Computed values

Task: estimate the MACE-MPA-0 (machine-learned potential) result for In4ScAlN6 in Cm.
Answer: Hill shear modulus 53.57 GPa, E_VRH 140.1 GPa, maximum zone-centre vibrational frequency of the computational cell 642.6 cm^-1, enthalpy of mixing ΔH_mix from the Cmc21 end members In2AlN3 and In2ScN3 11.47 meV atom⁻¹, Voigt-Reuss-Hill Poisson ratio ν_VRH 0.307 and polycrystalline longitudinal elastic wave velocity vl 5.791 km/s

Task: estimate the PBEsol result for substitutional P on the S site in O3-type sodium thiochromite (substitution level 1/14).
Answer: calculated widest DOS gap near the Fermi level EF 0.543 eV and calculated E_LUMO − E_HOMO 0.093 eV

Q: What does HSE06@PBE give for Ga2AlAs3(100) in Imm2 (film thickness 4.1 Å)?
A: The ionisation energy is 5.78 eV.

Q: What does PBE give for a neutral Ca vacancy in CaF2 in Fm-3m (24-atom cell)?
A: The average outward movement of the atoms coordinating the defect site is 0.167 angstrom and the maximum host-atom displacement is 0.167 angstrom.

Task: estimate the PBE result for ordered Ge0.8Si0.2(100) in C2/m (d_slab = 5.8 Å, hydrogen termination).
Answer: electron affinity (EA) 3.41 eV

Q: What does PBE+D3(BJ) give for LaAuGe in P6_3mc?
A: The N(E) within ~0.4 eV of EF is 0.235 states/eV per atom.

Q: What does PBE+D3(BJ) give for P substituting for Se in In4TeSeS2 in P3m1 (under -1.5% of biaxial strain in the (0001) plane (on the ordered crystal's own axes), 1 in 4) (remark: doubtful: the moment doesn't fit the electron count, so bands are partly filled on this k-mesh)?
A: The total spin magnetic moment of the cell is 0.738 μ_B and the maximum local spin moment is 0.066 μ_B.

Task: estimate the revPBE result for CoNiSi4 in R-3m (remark: doubtful: it includes the strain energy of another functional's geometry).
Answer: E_form -0.36 eV atom⁻¹

Task: estimate the PBE result for Na3CuI4 in P-43m.
Answer: volume per atom 40.6 Å3/atom

Q: What does PBE+D3 give for CsKH2F4 in I422?
A: The maximum zone-centre vibrational frequency of the computational cell is 1698 cm^-1.

Q: What does PBE give for a two-dimensional (2D) nanosheet of Mo2SeSTe2 (remark: doubtful)?
A: The electron affinity (EA) is 4.51 eV.

Task: estimate the r2SCAN result for substitutional Ta on the Ge site in ordered Ge0.5Si0.5O2 in Cmmm (substitution level 1/4).
Answer: total spin magnetic moment of the cell 1 μ_B and maximum local spin moment 0.722 μ_B

Q: What does LDA give for a neutral missing W atom in W2MoCrN4 in P-3m1 (32-atom supercell, referenced to the pure elements) (remark: doubtful: it includes the strain energy of another functional's geometry)?
A: The defect formation energy is 1.89 eV.

Q: What does rev-vdW-DF2 give for a two-dimensional (2D) nanosheet of boron nitride in P-6m2 (4 monolayers)?
A: The mean nearest-neighbour distance is 1.449 angstrom, the vertical distance between the top and bottom atoms is 9.794 angstrom and the average spacing between adjacent layers is 3.264 angstrom.

Task: estimate the PBE result for Lu3TaO7 in C222_1 (remark: doubtful: it includes the strain energy of another functional's geometry).
Answer: E_form -3.31 eV atom⁻¹

Q: What does r2SCAN give for a neutral missing Ni atom in MnNiP in P-62m (27-atom supercell, referenced to the pure elements) (remark: doubtful: it includes the strain energy of another functional's geometry)?
A: The defect formation energy is 0.86 eV.

Task: estimate the PBE result for zirconium(IV) carbide(11-20) in R3m (film thickness 4.9 Å).
Answer: workfunction 3.02 eV
Measurements on ZrC (Fm-3m) find a work function of 3.8 eV.

Task: estimate the PBEsol result for AuIn(110) in P4/mmm (film thickness 13.0 Å).
Answer: mean nearest-neighbour distance 2.922 angstrom, geometric slab thickness excluding atomic radii 10.49 angstrom and minimum distance between any two atoms 2.922 angstrom

Q: What does r2SCAN+rVV10 give for the (11-20) surface of TaPbSe2 in P-6m2 (3.4 Å film) (remark: doubtful: it includes the strain energy of another functional's geometry)?
A: The surface formation energy is 0.95 J m-2.

Task: estimate the LDA result for substitutional C on the N site (site 5 of 6) in ordered In0.5Ga0.5N in P3m1 (substitution level 1/18).
Answer: calculated E_LUMO − E_HOMO 0.000 eV

Q: What does PBE give for a (0001) film of Lu2O3 (about 12 Å thick)?
A: The electron affinity (EA) is 2.76 eV.

Task: estimate the LDA result for substitutional Sb on the Si site in PbSiGe2 in P-4m2 (substitution level 1/8) (remark: doubtful: it includes the strain energy of another functional's geometry).
Answer: substitution energy E_sub 0.38 eV

Q: What does LDA give for AuCuSn2(11-20) in P-3m1 (film thickness 8.5 Å)?
A: The calculated Eg is 0.00 eV.

Task: estimate the PBE+D3(BJ) result for a sheet of SnCuO2 in P4mm (4 layers).
Answer: mean nearest-neighbour distance 2.030 angstrom, vertical distance between the top and bottom atoms 14.10 angstrom and average spacing between adjacent layers 4.188 angstrom